First-principles data

formula & space group & system & theory & theoretical VBM–CBM gap [eV] & expt. \\
\hline
Co$_6$GeV & P4/mmm & (001) in-plane biaxial strain of -1.5% & PBEsol & 0.00 & - \\
Ag$_2$BeSe$_4$Sn & I-42m & - & HSE06 & 0.73 & - \\
Br$_2$C$_6$F$_4$ & P2$_1$/c & at the lattice parameters of C$_6$F$_4$I$_2$ & r2SCAN+D3(BJ)-ATM & 3.57 & - \\
Ti2TaMoGe2 & Pmc21 & on the lattice of Hf2TaMoGe2 & vdW-DF-C09 & 0.00 & - \\
FeMn & Cmmm & (010) in-plane biaxial strain of +2.4% & HSE12s & 0.00 & - \\
GdLaO$_3$ & P6$_3$/mmc & - & r²SCAN & 2.80 & - \\
cubic Laves phase uranium dialuminide & - & uniaxial strain ε = +1.6% along [001] & WC & 0.00 & unstrained UAl2 (Fd-3m): band gap = 0 eV (a metal, no gap) \\
ordered TaPdAl$_{0.5}$In$_{0.5}$ & P-4m2 & - & WC & 0.28 & - \\